Calculations on CuSeO4 (copper(II) selenate) (space group Cmcm) with DFT (PBE) yield a lowest zone-center optical phonon frequency (negative if imaginary) of 32.22 cm-1.
With PET-MAD-S 1.6 (machine-learned potential), we obtain for CdTiPAs (space group R3m) a lowest zone-center optical phonon frequency (negative if imaginary) of 53.15 cm-1.
With DFT (PBEsol), we obtain for monoclinic lithium metaborate (at 2 GPa) a lowest zone-center optical phonon frequency (negative if imaginary) of 124.3 cm-1, an average high-frequency dielectric constant of 2.751 and a static refractive index n(0) averaged over directions of 1.659.
With MACE-MPA-0+D3(BJ) (machine-learned potential), we obtain for CaSc2TiO6 (space group Imm2) a lowest zone-center optical phonon frequency (negative if imaginary) of 79.97 cm-1.
With Tersoff (force field), we obtain for R8 Ge (space group R-3) a lowest zone-center optical phonon frequency (negative if imaginary) of 59.49 cm-1.
Calculations on ordered In0.5Ga0.5Sb0.5As0.5 (space group R3m) with PET-MAD-S 1.6 (machine-learned potential) yield a lowest zone-center optical phonon frequency (negative if imaginary) of 45.98 cm-1.
Calculations on TaWCN (space group R3m) with SevenNet-0 (machine-learned potential) yield a lowest zone-center optical phonon frequency (negative if imaginary) of 78.48 cm-1.
With r2SCAN meta-GGA, we obtain for galena (lead sulphide) (+1.2% uniaxial strain along [001]) a lowest zone-center optical phonon frequency (negative if imaginary) of 29.98 cm-1.
With PET-MAD-S 1.6 (machine-learned potential), we obtain for AgCuPdGe (space group F-43m) a lowest zone-center optical phonon frequency (negative if imaginary) of 109.4 cm-1.
With DFT (PBEsol), we obtain for CrB (space group Cmcm) a lowest zone-center optical phonon frequency (negative if imaginary) of 285.1 cm-1.
Calculations on Fe3Pt2Pd3Ag4 (space group P2/m) with PET-OMat-S (machine-learned potential) (remark: not the ground state) yield a lowest zone-center optical phonon frequency (negative if imaginary) of 58.65 cm-1.
With MACE-MPA-0 (machine-learned potential), we obtain for MnB2ZrO6 (space group R-3) a lowest zone-center optical phonon frequency (negative if imaginary) of 135.5 cm-1.
With r2SCAN+rVV10, we obtain for ordered W0.25Mo0.75O3 (space group Pm) (-2.4% biaxial strain in the (001) plane) a lowest zone-center optical phonon frequency (negative if imaginary) of 40.49 cm-1.
With DFT (PBE), we obtain for Pb2AlTaO6 (space group Fm-3m) a lowest zone-center optical phonon frequency (negative if imaginary) of 24.94 cm-1.
With PBE+D3(BJ), we obtain for GaBP2 (space group P3m1) (-0.8% biaxial strain in the (0001) plane) a lowest zone-center optical phonon frequency (negative if imaginary) of 109.5 cm-1.
With DFT (PBEsol), we obtain for ordered Rb0.2Cs0.8I0.6Br0.4 (space group P4/mmm) a lowest zone-center optical phonon frequency (negative if imaginary) of 19.47 cm-1.
Calculations on trigonal tellurium (+3% biaxial strain in the (0001) plane, other dimensions held) with DFT-LDA yield a lowest zone-center optical phonon frequency (negative if imaginary) of 80.08 cm-1.
With MACE-MPA-0 (machine-learned potential), we obtain for ordered Ta0.5Nb0.5N (space group P-3m1) a lowest zone-center optical phonon frequency (negative if imaginary) of 92.54 cm-1.
Calculations on GaBAsSb (space group R3m) with MACE-MPA-0 (machine-learned potential) yield a lowest zone-center optical phonon frequency (negative if imaginary) of 45.59 cm-1.
With PET-OMAD-S (machine-learned potential), we obtain for ordered Ge0.75Si0.25 (space group P3m1) (+1.8% shear strain between [1-100] and [0001]) a lowest zone-center optical phonon frequency (negative if imaginary) of 64.19 cm-1.
Calculations on wurtzite gallium(III) phosphide (-1% uniaxial strain along [11-20]) with SevenNet-0+D3(BJ) (machine-learned potential) yield a lowest zone-center optical phonon frequency (negative if imaginary) of 79.73 cm-1.
With PET-OMat-S (machine-learned potential), we obtain for NaSb (space group P4/mmm) (-1% biaxial strain in the (001) plane) a lowest zone-center optical phonon frequency (negative if imaginary) of 105.8 cm-1.
Calculations on Sc3Tl (space group Pm-3m) with LDA+U yield a lowest zone-center optical phonon frequency (negative if imaginary) of 125.6 cm-1.
Calculations on Eu6CdIn (space group P-6m2) with PET-OMat-S (machine-learned potential) yield a lowest zone-center optical phonon frequency (negative if imaginary) of -27.65 cm-1.